Calculated properties

| compound | symmetry | case | functional | remark | isotropic hyperfine parameter a for ¹¹B [MHz] | axial part b of the boron-11 hyperfine tensor (where A∥ = a + 2b) [MHz] |
|---|---|---|---|---|---|---|
| h-BN | P63/mmc | C on B's site next to Mg on B's site, at the measured lattice, charge +1, spin 1/2, about C1 symmetry, nucleus: B with 3 N at 1.43 to 1.46 Å, 1.43 Å from the atom with the most spin | r2SCAN on HSE06 geometries | in a test radical the isotropic part was over 25% off the all-electron value | -11.2 | 4.92 |